## amorphous mixed oxide of indium, gallium and zinc in the atomic proportions 10:1:1, 13 non-hydroxyl O atoms (those within 4 Å of the defect) at interstitial H (charge +1; as a hydroxyl; nearest metals Zn at 2.5 Å, In at 2.8 Å, In at 2.9 Å, In at 3.0 Å and In at 3.0 Å)
DFT-r2SCAN results
remark: not checked against measurements; a learned potential made the glass; the structure isn't a minimum in HSE06; includes a lasting rearrangement of the glass; without the cell's charged background, about 0.2 eV higher per unit of positive charge
mean O 1s binding energy shift in the initial-state approximation, relative to the same atoms without the defect: -0.01 eV

## amorphous oxide of Ga and Zn in the atomic ratio 1:2, 8 O atoms (those within 4 Å of the defect) at interstitial H (charge -1; as H on metal; nearest metals Zn at 1.7 Å, Zn at 1.8 Å, Zn at 2.7 Å, Zn at 3.0 Å and Zn at 3.3 Å)
DFT-r2SCAN results
remark: not checked against measurements; a learned potential made the glass; usually not the lowest form at this charge; includes a lasting rearrangement of the glass; without the cell's charged background, about 0.2 eV higher per unit of positive charge
mean O 1s binding energy shift in the initial-state approximation, relative to the same atoms without the defect: -0.01 eV